First-principles data

Calculations on In1 S3 Sb1 in R3c with DFT-r2SCAN (remark: without LO-TO splitting) yield a highest Γ-point phonon frequency of 330 cm^-1.
Calculations on CsIn5Bi2 in P3m1 (on the lattice of CsNa5Bi2) with PET-MAD-S 1.6 (machine-learned potential) (remark: without LO-TO splitting) yield a highest Γ-point phonon frequency of 131 cm^-1.